First-principles data

LuSeO$_{3}$F (space group P2$_{1}$/m, no. 11)
functional: r2SCAN+rVV10
volume: 15.7 Å³/atom

AlMoB$_{4}$ (space group P6/mmm, no. 191)
functional: r2SCAN meta-GGA
energy of formation: -0.17 eV/atom

RbIF (space group I4/mmm, no. 139)
functional: DFT (PBEsol)
energy of formation: -1.87 eV/atom

AgPtIn$_{2}$ (space group P4/mmm, no. 123)
functional: r2SCAN meta-GGA
remark: without LO-TO splitting
top optical phonon: 164 cm-1